DFT results

Calculations on an ultrathin sheet of Ga₈TeSe₃S₄ with DFT (LDA) (remark: doubtful: it includes the strain energy of another functional's geometry) yield an alloy formation energy referenced to the corresponding Ga₂SeS and Ga₂TeS sheets of 3.021 meV per atom.
Calculations on a sheet of Ga4TeSeS2 with DFT (r2SCAN) yield an alloy formation energy referenced to the corresponding Ga₂SeS and Ga₂TeS sheets of 2.665 meV per atom.